DFT results

* HInO<sub>2</sub> (space group P2<sub>1</sub>3), lead atom occupying an indium lattice site (Pb<sub>In</sub>), on 1 of 8 sublattice sites: DFT-HSE06 (remark: doubtful: it includes the strain energy of another functional's geometry) substitutional energy 2.72 eV
* Sn2SSe3 (space group P-1): optB88-vdW theoretical electronic band gap 0.62 eV
* HfTiNi2Si2 (space group Pmn21), (100) surface, 7.4 Å film: DFT-PBEsol average DOS within approximately ±0.2 eV of the Fermi level 0.930 states/eV per atom
* CsZnAs (space group P-6m2), (11-20) surface, thickness t = 8.4 Å: DFT-HSE06 theoretical minimum direct energy gap 1.816 eV
* Ca2Ir3Rh (space group R-3m): PET-MAD-S 1.6 (machine-learned potential) ΔH<sub>f</sub> -0.51 eV per atom
* bismuth selenide bromide, neutral vacancy on the selenium sublattice (V<sub>Se</sub>) in a sheet, periodic cell with 36 atoms: mBEEF (remark: doubtful) ionisation energy 6.21 eV
* Ti<sub>5</sub>V<sub>3</sub>C<sub>2</sub>N<sub>2</sub> (space group Cm), (010) surface, thickness t = 10.2 Å: DFT-PBEsol (remark: doubtful: differences from other cells or methods may come from unequal k-meshes, smearings or other settings) largest single-site spin moment (m<sub>max</sub>) 0.598 Bohr magnetons
* RbGeO<sub>6</sub>I (space group P312): DFT-HSE06 theoretical minimum direct energy gap 4.858 eV